PBEsol run on MgCd2ZnTeSe3 (space group P1) finished: mean separation ⟨d⟩ between selenium and its 4 closest neighbors = 2.581 angstrom
r²SCAN run on Cd3SSe2 (space group Cc) finished: mean separation ⟨d⟩ between selenium and its 4 closest neighbors = 2.652 angstrom, mean separation ⟨d⟩ between sulfur and its 4 closest neighbors = 2.553 angstrom